Computed values

Within optB88-vdW//rev-vdW-DF2, the reaction RuCl2(CO)3* + Al* → RuCl(CO)3* + AlCl* on Ru(0001) precovered with 13.2 Al per nm² (1.59 nm² cell) (remark: the same calculation in rev-vdW-DF2 missed its lab check on clean surfaces' barriers; the surface itself rearranges; the search may have missed a lower arrangement of the layer; only an estimate, as no saddle converged; the clean surface's cell may differ in width) is found to have a transition-state destabilization relative to the clean surface, both energies referenced to the gas (positive = less stable) of 1.14 eV.